First-principles data

formula; case; method; remark; Ru 3d5/2 core-level binding energy (CLBE, Fermi-level reference, aligned to one measured peak) [eV]; ΔBE(Ru 3d5/2) vs. the substrate peak [eV]; initial-state component of the Ru 3d5/2 binding energy shift with respect to the substrate line [eV]; final-state component of the Ru 3d5/2 CLS (referenced to the substrate line) [eV]
clean Ru(0001) surface; "surface Ru atom (bonded to H and 9 Ru; level with the adsorbate-free surface's top heavy atom; one of 2 alike) beside the adsorbed product of the step NH3 → NH2* + H* (NH3 dissociates at a bond to H), at a coverage of 0.99/nm²"; r²SCAN ΔSCF on r²SCAN+rVV10 geometries; the product may have lower forms; 279.66; -0.34; -0.26; -0.08